Simulation summary

Crystal	Symmetry	Case	measured	Method	Remark	Result
beryllium peroxide	Pa-3	-	-	ωB97X	-	volume 6.7 Å³/atom
BaSr2La	P4/mmm	-	-	DFT (r2SCAN)	-	elastic tensor component C13 11.51 GPa; elastic tensor component C33 15.43 GPa; elastic tensor component C44 12.50 GPa; isotropic Poisson ratio (VRH) 0.276; longitudinal sound velocity vl (polycrystalline) 2.561 km s⁻¹; transverse wave speed cT in a polycrystalline solid 1.424 km s⁻¹
Ta2Ti4CN2	C2	-	-	r²SCAN+SOC	-	formation energy per atom -1.11 eV per atom
TaIrRhZn	I-4m2	-	-	DFT-PBEsol	-	formation energy per atom -0.58 eV per atom
Ti3Ru	Immm	-	-	HLE17	-	mean density of states in a window of roughly ±0.2 eV centred on EF 1.265 states/eV per atom; average vF 2.533 10⁵ m/s
VRh2Pd	P4/mmm	-	-	DFT-PBEsol	-	B0 265 GPa
Ta3Ru	Fm-3m	-	-	SCAN+rVV10	-	mean density of states in a window of roughly ±0.2 eV centred on EF 0.580 states/eV per atom; average vF 5.433 10⁵ m/s
KIn2ClBr2	I4/mmm	-	-	DFT-PBEsol	-	elastic tensor component C13 7.72 GPa; elastic tensor component C33 43.19 GPa; elastic tensor component C44 2.94 GPa; isotropic Poisson ratio (VRH) 0.343; longitudinal sound velocity vl (polycrystalline) 2.740 km s⁻¹; transverse wave speed cT in a polycrystalline solid 1.338 km s⁻¹
CsRbHOCl	P1	-0.75% biaxial strain in the (001) plane	-	evGW0@r²SCAN	-	computed minimum direct band gap 6.108 eV
ordered Al0.5Ga0.5Sb0.25As0.75	Pmm2	+1.5% biaxial strain in the (001) plane, other dimensions held	-	DFT-PBEsol	-	lowest Γ-point phonon frequency excluding acoustic modes (imaginary reported as negative) 55.29 cm-1
Zr2RuVN4	P3m1	on the lattice of Zr2NbVN4	-	TPSS	-	mean density of states in a window of roughly ±0.2 eV centred on EF 0.564 states/eV per atom
211 MAX phase vanadium aluminum carbide	-	+1.5% uniaxial strain along [1-100]	-	PET-MAD-S 1.6 (machine-learned potential)	without LO-TO splitting	top zone-centre optical mode 697 cm-1
MgAg2SiSe4	I-42m	-	-	DFT-PBEsol	doubtful	static k value 10.1
RbHgBiCl6	P312	-	-	DFT-PBEsol	doubtful	hole effective mass mh* harmonically averaged over directions 7.921 m₀
NaBa4CuC2O10	I-42m	-	-	DFT (r2SCAN)	-	lowest Γ-point phonon frequency excluding acoustic modes (imaginary reported as negative) 39.64 cm-1; direction-averaged optical dielectric constant 3.498; long-wavelength index of refraction (isotropic average) 1.870; optical birefringence (extraordinary minus ordinary) -0.068
HfNbMo3	R3m	-	-	hybrid DFT (HSE06)	-	computed band gap 0.00 eV
Si2CGe	P-4m2	-1% uniaxial strain along [100]	-	DFT (r2SCAN)	-	computed band gap 0.00 eV
CuInNO	Pmc21	-	-	DFT (r2SCAN)	-	formation energy per atom -0.31 eV per atom
HfTiN2O	I4mm	+1.6% biaxial strain in the (110) plane	-	BLYP+U	without LO-TO splitting	top zone-centre optical mode 720 cm-1
BaPt3P	P4mm	-	-	DFT-PBEsol	-	volume 18.8 Å³/atom
tricobalt nitride	P-6m2	-	Co3N (P6322): density 7.884 g/cm³ (X-ray density)	DFT-PBEsol	-	lattice parameter a 2.570 Å; unit cell dimension c 6.408 Å; density ρ 8.643 g cm⁻³; average nearest-neighbor distance 2.055 Å
Fe7Al2	P-3m1	-	-	PBEsol+DMFT	-	computed band gap 0.00 eV
ordered YMn2Sn0.5Si1.5	Amm2	-	-	SevenNet-l3i5 (machine-learned potential)	-	volume 16.8 Å³/atom
dipotassium diselenide	P63/mmc	on the lattice of KTe	-	DFT (r2SCAN)	without LO-TO splitting	top zone-centre optical mode 249 cm-1
CsKPdCl4	Pmmm	-	-	WC	doubtful	me* 1.38 m₀
Ta2As	P-62m	-	-	PET-MAD-S 1.6 (machine-learned potential)	-	lowest Γ-point phonon frequency excluding acoustic modes (imaginary reported as negative) -68.18 cm-1
ordered PbSe0.8Te0.2	R-3m	at 4 GPa	-	HISS	-	computed minimum direct band gap 0.702 eV
Pt2CuAl	P4/mmm	-	-	DFT (r2SCAN)	-	B0 220 GPa
MgZn2In2O6	R3m	-	-	DFT-PBEsol	-	me* 0.18 m₀
YIn2ScN4	Pm	-	-	DFT (r2SCAN)	-	volume 15.8 Å³/atom
ordered GeS0.25Se0.25Te0.5	R3m	-	-	DFT (r2SCAN)	without LO-TO splitting	top zone-centre optical mode 238 cm-1
LiIn3Sb2Te2	P-4m2	-	-	r²SCAN+SOC	-	hole effective mass mh* harmonically averaged over directions 0.107 m₀